First-principles data

With r²SCAN+rVV10, we obtain for the band of the bend of OH bonded to Hf and In (one mode per cell) at the reacting site after the step Hf-O-H* + InMe3 → Hf-O-InMe2* + CH4 (earlier: HfCl4 binds at O-H and loses Cl as HCl, then H2O replaces the grafted group's Cl with OH, releasing HCl (three times)) on α-cristobalite SiO2(101) surface with 4.9 single silanol groups per nm² (supercell cross-section 1.6 nm²) (remark: not checked against measurements; the product may have lower forms) a per-cell infrared absorption intensity for light polarized normal to the surface of 0.5 km/mol.